First-principles data

Mo2S2SeTe (space group P3m1, no. 156), -1% uniaxial strain along [11-20] | PET-MAD-S 1.6+D3(BJ) (machine-learned potential) | strain energy Es: 1.059 meV/atom | stress along the uniaxial loading direction (positive for tension): -1.720 GPa
Ba2OI2 (space group Cmmm, no. 65), +2% uniaxial strain along [010] | WC | strain energy Es: 1.112 meV/atom | stress along the uniaxial loading direction (positive for tension): 0.528 GPa
ZnCd2SSe2 (space group Cm, no. 8), -1% biaxial strain in the (100) plane | Stillinger-Weber (force field) | strain energy Es: 1.888 meV/atom | half-trace of the in-plane stress tensor (compression negative): -1.209 GPa
Ga3AsSb2 (space group I-4m2), +2.4% uniaxial strain along [001] | r²SCAN | strain energy Es: 3.277 meV/atom | stress along the uniaxial loading direction (positive for tension): 1.706 GPa
Sr2ZrVO6 (strontium zirconium vanadium oxide) (space group P4/mmm, no. 123), +3% biaxial strain in the (001) plane | GGA-PBEsol (remark: doubtful: it includes the strain energy of another functional's geometry) | strain energy Es: 39.05 meV/atom
SnCdSi2O6 (space group C2/c, no. 15), -1.2% biaxial strain in the (001) plane | SevenNet-l3i5 (machine-learned potential) | strain energy Es: 1.835 meV/atom | half-trace of the in-plane stress tensor (compression negative): -1.895 GPa
GeTiCSn (space group Pmm2, no. 25), +1% biaxial strain in the (001) plane, other dimensions held | PET-OMAD-S (machine-learned potential) | strain energy Es: 1.997 meV/atom | half-trace of the in-plane stress tensor (compression negative): 1.625 GPa
ZrHfS2Se2, freestanding sheet, +1.5% biaxial strain in its plane | SevenNet-l3i5 (machine-learned potential) | strain energy Es: 4.379 meV/atom | average in-plane stress σ2D (+ tensile, − compressive): 1.129 N/m
intermetallic TaWCo6 (space group P4/mmm, no. 123), -1.2% biaxial strain in the (001) plane | SevenNet-0 (machine-learned potential) | strain energy Es: 2.587 meV/atom | half-trace of the in-plane stress tensor (compression negative): -3.044 GPa
TaNbO5 (tantalum niobium oxide) (space group Pmn21, no. 31), +3% uniaxial strain along [001], other dimensions held | r²SCAN | strain energy Es: 12.10 meV/atom | stress along the uniaxial loading direction (positive for tension): 9.453 GPa
AuAgTe4 (space group P2/c), +0.75% uniaxial strain along [010] | GGA-PBEsol | strain energy Es: 0.136 meV/atom | stress along the uniaxial loading direction (positive for tension): 0.226 GPa
zinc blende ZnS (space group F-43m, no. 216), +1% biaxial strain in the (001) plane, other dimensions held | Stillinger-Weber (force field) | strain energy Es: 1.954 meV/atom | half-trace of the in-plane stress tensor (compression negative): 1.524 GPa
AgInCr2O8 (space group I-4), +1.6% biaxial strain in the (001) plane | PET-OMAD-S (machine-learned potential) | strain energy Es: 2.416 meV/atom | half-trace of the in-plane stress tensor (compression negative): 2.044 GPa
ordered Ta0.6Nb0.4C (space group R-3m, no. 166), +1% uniaxial strain along [11-20] | PET-OMat-S (machine-learned potential) | strain energy Es: 1.363 meV/atom | stress along the uniaxial loading direction (positive for tension): 3.783 GPa
ordered GaP0.875As0.125 (space group F-43m, no. 216), +0.75% biaxial strain in the (111) plane | GFN1-xTB (tight binding) | strain energy Es: 1.104 meV/atom | half-trace of the in-plane stress tensor (compression negative): 1.056 GPa
intermetallic Fe3Pt4Ni5 (space group Amm2, no. 38), +4.5% biaxial strain in the (010) plane, other dimensions held | EAM (force field) | strain energy Es: 56.14 meV/atom | half-trace of the in-plane stress tensor (compression negative): 15.07 GPa
copper(I) bromide-IV (space group P4/nmm, no. 129), +1.5% biaxial strain in the (001) plane | r²SCAN+D3(BJ) | strain energy Es: 1.201 meV/atom | half-trace of the in-plane stress tensor (compression negative): 0.692 GPa
Ti2TaWN4 (space group P3m1), +3% biaxial strain in the (0001) plane, other dimensions held | MACE-MPA-0 (machine-learned potential) | strain energy Es: 39.36 meV/atom | half-trace of the in-plane stress tensor (compression negative): 19.11 GPa
YSc2InN4 (space group Pmm2), +2% biaxial strain in the (001) plane | PET-OMAD-S (machine-learned potential) | strain energy Es: 11.42 meV/atom | half-trace of the in-plane stress tensor (compression negative): 7.257 GPa
In2AlSb3 (space group P3m1), +1% uniaxial strain along [11-20] | GGA-PBE | strain energy Es: 0.465 meV/atom | stress along the uniaxial loading direction (positive for tension): 0.496 GPa
InGaZnO4 (IGZO) (space group R3m, no. 160), -1.5% biaxial strain in the (0001) plane | GGA-PBE | strain energy Es: 4.500 meV/atom | half-trace of the in-plane stress tensor (compression negative): -4.088 GPa
ordered Sc0.75Al0.25N (space group P4/mmm, no. 123), -1.2% uniaxial strain along [110] | GGA-PBEsol | strain energy Es: 1.875 meV/atom | stress along the uniaxial loading direction (positive for tension): -4.658 GPa
Cu2InAlO4 (copper indium aluminum oxide) (space group C2/m, no. 12), -1% biaxial strain in the (010) plane | PET-OMat-S (machine-learned potential) | strain energy Es: 2.580 meV/atom | half-trace of the in-plane stress tensor (compression negative): -3.384 GPa
ordered Sn0.25Si0.75 (space group P3m1, no. 156), +3.6% uniaxial strain along [1-100], other dimensions held | PET-MAD-S 1.6 (machine-learned potential) | strain energy Es: 11.49 meV/atom | stress along the uniaxial loading direction (positive for tension): 4.309 GPa
ordered Hg0.375Zn0.625S (space group P3m1, no. 156), +3% biaxial strain in the (0001) plane | Stillinger-Weber (force field) | strain energy Es: 16.59 meV/atom | half-trace of the in-plane stress tensor (compression negative): 4.035 GPa
AgMn4O8 (silver manganese oxide) (space group R-3m, no. 166), +1.6% uniaxial strain along [11-20] | MACE-MPA-0 (machine-learned potential) | strain energy Es: -3.721 meV/atom | stress along the uniaxial loading direction (positive for tension): 1.155 GPa
intermetallic Co3NiCu (space group R3m, no. 160), +0.8% uniaxial strain along [0001] | SevenNet-0 (machine-learned potential) | strain energy Es: 0.472 meV/atom | stress along the uniaxial loading direction (positive for tension): 1.707 GPa
lonsdaleite (carbon), -4.5% biaxial strain in the (10-10) plane, other dimensions held | PET-OMat-S (machine-learned potential) | strain energy Es: 97.71 meV/atom | half-trace of the in-plane stress tensor (compression negative): -66.41 GPa
Cd4TeSSe2 (space group P3m1, no. 156), +3% biaxial strain in the (0001) plane, other dimensions held | GGA-PBEsol | strain energy Es: 16.25 meV/atom | half-trace of the in-plane stress tensor (compression negative): 3.002 GPa
Ti2CSn MAX phase (space group P63/mmc), +1.6% biaxial strain in the (0001) plane, other dimensions held | PET-MAD-S 1.6 (machine-learned potential) | strain energy Es: 6.777 meV/atom | half-trace of the in-plane stress tensor (compression negative): 4.426 GPa
YSiGeNbS8 (space group I-4m2), -2% biaxial strain in the (001) plane | DFT-LDA | strain energy Es: 8.734 meV/atom | half-trace of the in-plane stress tensor (compression negative): -3.369 GPa
TiPdSi2 (space group P21/m), +1.2% biaxial strain in the (100) plane | PET-OMAD-S (machine-learned potential) | strain energy Es: 0.989 meV/atom | half-trace of the in-plane stress tensor (compression negative): 0.764 GPa